{"formula": "a-Al2O3 with a surface OH coverage of 7.2 per nm²", "case": "tricarbonyl(trimethylenemethane)ruthenium adsorbed on a full inhibitor layer of butylphosphonic acid (bound by BuPO3H2 + OH* → PC4H10O3* + H2O; 5.4 per nm²), lateral cell area: 1.11 nm²", "xc": "transition-state theory on ωB97M-V//r²SCAN+rVV10", "remark": "not checked against measurements; one patch of a glass that a learned potential made; the reference layer relaxed to a lower form; the slab has a lower form; with estimated vibrations", "log10 of the rate constant of molecular desorption in s⁻¹ (150 °C)": 11.5, "log10 of the rate constant of molecular desorption in s⁻¹ (250 °C)": 12.7}